1. rhombohedral AlLaO3, nitrogen substitutional on oxygen (NO), in the q = -1 charge state: r²SCAN (remark: such values missed their lab check, which had only other elements) initial-state Al 2p core-level binding-energy shift relative to the perfect crystal, averaged over 2 atoms 1.9 Å from the defect center -0.45 eV, initial-state La 3d BE shift vs. pristine bulk (one atom, 2.5 Å from defect center) -0.47 eV, initial-state La 3d core-level binding-energy shift relative to the perfect crystal, averaged over 2 atoms 2.6 Å from the defect center -0.33 eV, initial-state La 3d BE shift vs. pristine bulk (one atom, 2.8 Å from defect center) -0.22 eV
2. alpha-Al2O3 (space group R-3c), C on Al's site next to F on O's site, charge 0: r²SCAN (remark: such values missed their lab check, which had only other elements) initial-state Al 2p BE shift vs. pristine bulk (one atom, 2.3 Å from defect center) 0.69 eV, initial-state Al 2p BE shift vs. pristine bulk (one atom, 2.7 Å from defect center) -0.30 eV, initial-state Al 2p BE shift vs. pristine bulk (one atom, 3.3 Å from defect center) 0.27 eV, initial-state Al 2p core-level binding-energy shift relative to the perfect crystal (single atom 3.6 Å from the defect center, lower value of the 2 inequivalent sites at that distance) -0.42 eV, initial-state chemical shift of the aluminum 2p binding energy, referenced to the perfect lattice, for the atom with the higher value of 2 distinct kinds lying 3.6 Å from the centre of the defect 0.03 eV
3. AlN, mercury substitutional on aluminum (HgAl), in the q = -1 charge state: r²SCAN (remark: such values missed their lab check, which had only other elements) initial-state ΔEB(Al 2p) w.r.t. perfect crystal (avg. of 6 atoms at r = 3.1 Å from defect center, lower-valued of 2 site types at this r) -0.63 eV, aluminum 2p initial-state chemical shift in binding energy, referenced to the perfect lattice and averaged over the 3 atoms in the higher-valued of 2 distinct sets lying 3.1 Å from the centre of the defect -0.52 eV, initial-state Al 2p BE shift vs. pristine bulk (one atom, 3.2 Å from defect center) -0.58 eV